{"formula": "CrSb3S8", "sg": "R-3m", "xc": "r²SCAN+rVV10", "ΔEf [eV/atom]": -0.4}
{"formula": "hexagonal YNb3Se6", "sg": "P63/mcm, #193", "xc": "r²SCAN + spin-orbit coupling", "r2SCAN gap with SOC [eV]": 0.44}
{"formula": "Rb2BiF7", "sg": "C2/c", "xc": "HSE", "computed Eg [eV]": 4.3}
{"formula": "monoclinic ordered K0.5Li0.5LaBr4", "sg": "P2/m, #10", "xc": "r²SCAN+rVV10", "computed Eg [eV]": 3.9}
{"formula": "Ta6O13", "sg": "C2/m", "xc": "r²SCAN", "bare conduction-electron plasma energy Ep [eV]": 2.81, "unscreened plasma energy (minimum over polarisation directions) [eV]": 0.77, "ħω of the lowest plasmon [eV]": 2.77, "width Δ(ħω) of the transparency band above the plasmon [eV]": 2.02, "absorptance averaged over the solar spectrum in the opaque limit [%]": 64, "luminous transmittance of a 10 nm thick film [%]": 82}
{"formula": "tetragonal LuBiO4", "sg": "I41/a, #88", "xc": "r²SCAN shifted to the HSE06 gap", "computed absorption onset relative to the band gap [eV]": 0.09, "photon energy at which the direct absorption coefficient reaches 10 μm⁻¹ [eV]": 2.86, "absorption coefficient at 589 nm from direct transitions [per μm]": 0.00, "η_max of an ideal 0.5 μm thick solar cell (direct transitions only) [%]": 15.0}
{"formula": "Y3Ir2Si", "sg": "Pnma", "xc": "r²SCAN", "yttrium 4d density of states at the Fermi energy per eV per yttrium atom": 0.74, "iridium 5d density of states at the Fermi energy per eV per iridium atom": 0.35, "silicon 3p density of states at the Fermi energy per eV per silicon atom": 0.50}
{"formula": "K2NaAgCl4", "sg": "Imma", "xc": "r²SCAN+rVV10", "electric field gradient (EFG) Vzz at sodium nuclei [×10²¹ V/m²]": -0.32, "Na-site field-gradient asymmetry parameter": 0.42, "absolute value of eQV_zz/h at the sodium nucleus [MHz]": 0.792, "highest Na NQR frequency [MHz]": 0.408, "electric field gradient (EFG) Vzz at silver nuclei [×10²¹ V/m²]": -2.17, "Ag-site field-gradient asymmetry parameter": 0.18}
{"formula": "orthorhombic Gd5Pt2In4", "sg": "Pbam, #55", "xc": "r²SCAN", "electronic DOS at the Fermi energy [per eV per atom]": 0.51}
{"formula": "orthorhombic Sr3Ca4Au4", "sg": "Immm, #71", "xc": "r²SCAN", "mean net atomic charge of Sr from Bader analysis [e]": 1.30, "mean net atomic charge of Ca from Bader analysis [e]": 1.23, "mean net atomic charge of Au from Bader analysis [e]": -2.21}
{"formula": "orthorhombic MgZrZnGa", "sg": "Pmmm, #47", "xc": "r²SCAN", "Ga 4p PDOS per atom integrated over occupied states": 2.9, "band center ε_4p − EF of occupied Ga states [eV]": -2.60}
{"formula": "cubic AuInCr4S8", "sg": "F-43m, #216", "xc": "r²SCAN", "bulk modulus B [GPa]": 93}
{"formula": "rhombohedral YbBr3", "sg": "R-3, #148", "xc": "r²SCAN+rVV10", "average Bader volume of Yb [Å3]": 14.6, "average Bader volume of Br [Å3]": 38.4}
{"formula": "rhombohedral Cu3VTe3Se", "sg": "R3m, #160", "xc": "r²SCAN", "absolute value of eQV_zz/h at the vanadium nucleus [MHz]": 0.849, "highest V NQR frequency [MHz]": 0.182, "electric field gradient (EFG) Vzz at tellurium nuclei [×10²¹ V/m²]": -4.11, "Te-site field-gradient asymmetry parameter": 0.29, "electric field gradient (EFG) Vzz at selenium nuclei [×10²¹ V/m²]": -6.00, "Se-site field-gradient asymmetry parameter": 0.00}
{"formula": "CaSn(BO3)2", "sg": "R-3", "xc": "r²SCAN", "effective mass of electrons in the (001) plane [m0]": 0.59, "electron mass parallel to the c-axis [m0]": 1.3}
{"formula": "langbeinite K2Mg2(SO4)3", "xc": "HSE", "computed Eg [eV]": 7.7}